Simulation summary

- ZrVN2 (Pmmn), same cell size and shape as ZrTiN2: DFT-PBE avg. NN distance r_NN 2.174 Å, average V-site bond length (6 nearest neighbors) 2.155 Å
- BaPbTi2O6 (Pmm2): SevenNet-l3i5 (machine-learned potential) (remark: doubtful: it relaxed to a cell whose proportions differ from the given one's by over 8%) atomic volume 14.2 Å3/atom
- PdAs2 (Pa-3): HSE03 computed VBM–CBM gap 0.00 eV
- ilmenite MgSnO3: r²SCANh computed VBM–CBM gap 4.03 eV; vs lab value: MgSnO3 (phase not stated): optical gap 3.38 eV (film, direct allowed, spray-deposited from 1:1 Mg:Sn solution, annealed at 500 C, Tauc plot)
- HfWO5 (Pmma): DFT-r2SCAN (remark: without LO-TO splitting) highest Γ-point phonon frequency 978 1/cm
- Co3O4 (Fd-3m), at p = 3 GPa: DFT-PBEsol computed VBM–CBM gap 0.18 eV
- Bi2Sb4Se6Te3, sheet: DFT-r2SCAN electron affinity (EA) 4.77 eV
- CsGaF4 (I-4m2): DFT-PBE Θ_D (elastic) 130.2 K
- ReAg (Pm-3m): PET-OMat-S (machine-learned potential) atomic volume 15.8 Å3/atom
- AlCrCSi (R3m), at p = 6 GPa: DFT-PBE atomic volume 11.1 Å3/atom
- NaYAsBr (R3m), (0001) biaxial strain, ε = -1%: PET-OMAD-S (machine-learned potential) frequency of the lowest Γ-point optical mode (negative values denote imaginary frequencies) 76.62 1/cm
- WMoS3Te (P3m1): DFT (LDA) hole effective mass m_h* harmonically averaged over directions 0.761 m₀